Formula  Case  Theory  Remark  Net Ru growth per cycle (100 °C) [atoms/nm²]
thermal ALD of Ru on Ru(0001) from RuCp2, then O3, then H2  doses: 10 Pa for 2 s then 100 Pa for 10 s then 100 Pa for 10 s, with 5 s purges  a mean-field microkinetic model on RPBE//rev-vdW-DF2 (worse than guessing on published processes)  this model missed its lab check; the model has no sink for the precursor's carbon, so any that stays limits growth; no growth of Ru, with solid RuO2 favoured; that may be false, as this functional puts deposition too far uphill  0.00